Computed values

Bi<sub>2</sub>Ga<sub>2</sub>Se<sub>5</sub> (space group P-3m1) | r2SCAN+D4 | net spin moment: 0.00 Bohr magnetons per atom
Cu<sub>2</sub>Al<sub>2</sub>Se<sub>3</sub>S (space group C2) | HSE | net spin moment: 0.00 Bohr magnetons per atom
Mg<sub>2</sub>RhPt (space group Fm-3m) | r²SCAN | net spin moment: 0.00 Bohr magnetons per atom
actinium oxybromide (space group P4/nmm) | r2SCAN+D4 | net spin moment: 0.00 Bohr magnetons per atom
delafossite YCuO<sub>2</sub> (space group R-3m) | r2SCAN+rVV10 | net spin moment: 0.00 Bohr magnetons per atom
Pb<sub>2</sub>InSbO<sub>6</sub> (space group R3) | HSE | net spin moment: 0.00 Bohr magnetons per atom
Cs<sub>2</sub>AgCuI<sub>4</sub> (space group P-4m2) | r2SCAN+rVV10 | net spin moment: 0.00 Bohr magnetons per atom
zinc-blende InP (space group F-43m) | r2SCAN+rVV10 | net spin moment: 0.00 Bohr magnetons per atom
beryllium fluoride (space group P1) | r2SCAN+rVV10 | net spin moment: 0.00 Bohr magnetons per atom
NaBeBO<sub>3</sub> (space group P6<sub>3</sub>/m) | r2SCAN+rVV10 | net spin moment: 0.00 Bohr magnetons per atom
calcium nitride hydride (space group Fd-3m) | r²SCAN | net spin moment: 0.00 Bohr magnetons per atom
CsAsO<sub>3</sub> (space group Pma2) | r²SCAN | net spin moment: 0.00 Bohr magnetons per atom
calcite-type aluminum orthoborate | r2SCAN+rVV10 | net spin moment: 0.00 Bohr magnetons per atom
YNiBN (space group P4/nmm) | r²SCAN | net spin moment: 0.00 Bohr magnetons per atom
LiAl(CN<sub>2</sub>)<sub>2</sub> (space group C2/m) | rev-vdW-DF2 | net spin moment: 0.00 Bohr magnetons per atom
ZnIn<sub>2</sub>Cl<sub>4</sub> (space group Pnma) | r2SCAN+rVV10 | net spin moment: 0.00 Bohr magnetons per atom
anti-Ruddlesden-Popper Ca4Sb2O (space group I4/mmm) | r2SCAN+rVV10 | net spin moment: 0.00 Bohr magnetons per atom
Zn<sub>2</sub>PCl (space group I-42d) | r²SCAN | net spin moment: 0.00 Bohr magnetons per atom
NiAs-type platinum monobismuthide | r2SCAN+rVV10 | net spin moment: 0.00 Bohr magnetons per atom
K2Cu2ZrS4 (space group C2/m) | r2SCAN+rVV10 | net spin moment: 0.00 Bohr magnetons per atom
Ti<sub>4</sub>Hg<sub>2</sub>ON (space group P-3m1) | r²SCAN | net spin moment: 0.00 Bohr magnetons per atom
Li4MoO5 (space group P-1) | r2SCAN+rVV10 | net spin moment: 0.00 Bohr magnetons per atom
RbPd<sub>4</sub>Ge<sub>3</sub> (space group P4/mmm) | r²SCAN | net spin moment: 0.00 Bohr magnetons per atom
Cs<sub>3</sub>PSe<sub>4</sub> (space group Pnma) | r2SCAN+rVV10 | net spin moment: 0.00 Bohr magnetons per atom
RbB<sub>2</sub>F<sub>7</sub> (space group Cm) | r²SCAN | net spin moment: 0.00 Bohr magnetons per atom
LiSrBr3 (space group R3c) | r²SCAN | net spin moment: 0.00 Bohr magnetons per atom
ZrPdAs (space group Pnma) | r²SCAN | net spin moment: 0.00 Bohr magnetons per atom
Li<sub>3</sub>TlSe (space group I4/mmm) | GGA-PBE | net spin moment: 0.00 Bohr magnetons per atom
TlNbOF<sub>4</sub> (space group P2<sub>1</sub>/c) | r2SCAN+rVV10 | net spin moment: 0.00 Bohr magnetons per atom
LiWO<sub>3</sub> (space group R3c) | GGA-PBEsol | net spin moment: 0.00 Bohr magnetons per atom
CuGe2O3(PO4) (space group R3) | r2SCAN+rVV10 | net spin moment: 0.00 Bohr magnetons per atom
rubidium chloride (space group Pm-3m) | r²SCAN | net spin moment: 0.00 Bohr magnetons per atom